DFT results

gaseous Co(CO)(NO)(py), name: carbonyl(nitrosyl)(pyridine)cobalt by ωB97M-V without VV10//ωB97X-D3(BJ) (remark: spin-contaminated) -> molecular dipole moment 8.76 D
gaseous Ni(OH)2 by ωB97X-D3(BJ) -> molecular dipole moment 0.00 D
gaseous Ta(CH3O)4(CH3) by ωB97X-D3(BJ) -> molecular dipole moment 1.21 D
gaseous WH2(PH2)Cp by ωB97X-D3(BJ) -> molecular dipole moment 2.43 D
gaseous RuO(CH3)3F by ωB97X-D3(BJ) -> molecular dipole moment 2.83 D
gaseous WH2Cl3 by ωB97X-D3(BJ) (remark: a structure keeps a stray imaginary mode) -> molecular dipole moment 0.57 D
gaseous Sn(GeH2Cl)Cl by ωB97X-D3(BJ) -> molecular dipole moment 3.18 D
gaseous Mo(NH2)4 by ωB97X-D3(BJ) -> molecular dipole moment 0.00 D